First-principles data

Compound  Symmetry  Theory  Result
MgSc2SnO6  R3  rigid-ion Morse (force field)  Hill shear modulus 87.51 GPa; Young's modulus (Voigt–Reuss–Hill average) 225.7 GPa; C$_{11}$ 305.4 GPa; C$_{12}$ 128.6 GPa; C$_{13}$ 117.2 GPa; C$_{33}$ 274.8 GPa
hexagonal As2 Ba2 Cu1 Li1  P$\bar{6}$m2  PET-MAD-S 1.6+D3(BJ) (machine-learned potential)  Hill shear modulus 35.82 GPa; Young's modulus (Voigt–Reuss–Hill average) 85.90 GPa; C$_{11}$ 97.35 GPa; C$_{12}$ 21.13 GPa; C$_{13}$ 26.33 GPa; C$_{33}$ 85.94 GPa
trigonal As1 Cl6 Mg1 Rb1  P312  PET-OMAD-S (machine-learned potential)  Hill shear modulus 7.60 GPa; Young's modulus (Voigt–Reuss–Hill average) 19.88 GPa; C$_{11}$ 34.69 GPa; C$_{12}$ 16.54 GPa; C$_{13}$ 10.23 GPa; C$_{33}$ 20.38 GPa
trigonal La1 O6 Sb1 Zr1  P312  PET-MAD-S 1.6 (machine-learned potential)  Hill shear modulus 55.50 GPa; Young's modulus (Voigt–Reuss–Hill average) 145.9 GPa; C$_{11}$ 256.9 GPa; C$_{12}$ 129.0 GPa; C$_{13}$ 88.26 GPa; C$_{33}$ 138.0 GPa
TiPtAu2  P4/mmm  PET-OMat-S (machine-learned potential)  Hill shear modulus 34.92 GPa; Young's modulus (Voigt–Reuss–Hill average) 97.97 GPa; C$_{11}$ 218.0 GPa; C$_{12}$ 153.6 GPa; C$_{13}$ 141.6 GPa; C$_{33}$ 206.5 GPa
rhombohedral Ga1 Ir3 Y2  R$\bar{3}$m  PET-OMat-S (machine-learned potential)  Hill shear modulus 64.39 GPa; Young's modulus (Voigt–Reuss–Hill average) 170.5 GPa; C$_{11}$ 274.6 GPa; C$_{12}$ 93.95 GPa; C$_{13}$ 108.8 GPa; C$_{33}$ 278.7 GPa
hexagonal As2 Ba1 Sr1  P$\bar{6}$m2  vdW-DF3-opt1  Hill shear modulus 21.96 GPa; Young's modulus (Voigt–Reuss–Hill average) 55.75 GPa; C$_{11}$ 72.03 GPa; C$_{12}$ 37.04 GPa; C$_{13}$ 21.34 GPa; C$_{33}$ 63.38 GPa
rhombohedral Al1 Bi3 Se6  R3m  GFN1-xTB (tight binding)  Hill shear modulus 10.97 GPa; Young's modulus (Voigt–Reuss–Hill average) 30.36 GPa; C$_{11}$ 70.69 GPa; C$_{12}$ 49.17 GPa; C$_{13}$ 29.28 GPa; C$_{33}$ 50.24 GPa
monoclinic As3 Cd2 Ge2 P1  C2  PET-OMAD-S (machine-learned potential)  Hill shear modulus 28.19 GPa; Young's modulus (Voigt–Reuss–Hill average) 73.42 GPa; Hill-averaged Poisson ratio 0.302; polycrystalline longitudinal sound velocity 4.306 km/s; transverse sound velocity v$_{t}$ of the polycrystalline aggregate 2.293 km/s; θ$_{D}$ from the mean sound velocity 263.6 K
orthorhombic Mo1 N4 Ta2 W1  Pmm2  MACE-MPA-0 (machine-learned potential)  Hill shear modulus 160.7 GPa; Young's modulus (Voigt–Reuss–Hill average) 428.7 GPa; Hill-averaged Poisson ratio 0.334; polycrystalline longitudinal sound velocity 6.797 km/s; transverse sound velocity v$_{t}$ of the polycrystalline aggregate 3.394 km/s; θ$_{D}$ from the mean sound velocity 519.7 K
tetragonal Hg3 Te7 Zn4  I$\bar{4}$m2  PBEsol  Hill shear modulus 18.85 GPa; Young's modulus (Voigt–Reuss–Hill average) 49.81 GPa; C$_{11}$ 76.19 GPa; C$_{12}$ 24.43 GPa; C$_{13}$ 38.62 GPa
tetragonal Rh1 Ta1  P4/nmm  PET-OMAD-S (machine-learned potential)  Hill shear modulus 44.63 GPa; Young's modulus (Voigt–Reuss–Hill average) 125.3 GPa; C$_{11}$ 258.8 GPa; C$_{12}$ 254.1 GPa; C$_{13}$ 167.2 GPa; C$_{33}$ 276.9 GPa